{"compound": "clean Mo(110) compared with amorphous SiO2 with an OH density of 4.1 nm⁻²", "system": "initial uptake of Mo(C6H6)2 after the inhibitor acetylacetone (enol) (100 Pa; a layer with a one-molecule gap in each cell wherever it stays), precursor at 10 Pa", "method": "transition-state theory on r2SCAN+rVV10 (no better than guessing on published processes)", "remark": "this method missed its lab check on sticking probabilities; first steps on ideal surfaces, not a film's selectivity; one patch of a glass that a learned potential made; the limits are for a further step that takes 1 s or no time; the slab has a lower form; this approach missed its lab check on selectivity; uptake on Mo(110) is rough; uptake on SiO2 may be too low", "lower limit of log10 of the uptake-rate ratio Mo(110)/SiO2 at 150 °C": -16.7, "lower limit of log10 of the uptake-rate ratio Mo(110)/SiO2 at 250 °C": -13.5, "lower limit of log10 of the uptake-rate ratio Mo(110)/SiO2 at 350 °C": -11.4, "upper limit of the common logarithm of the uptake rate on Mo(110) divided by that on SiO2, 150 °C": -13.7, "upper limit of the common logarithm of the uptake rate on Mo(110) divided by that on SiO2, 250 °C": -8.6, "upper limit of the common logarithm of the uptake rate on Mo(110) divided by that on SiO2, 350 °C": -5.0}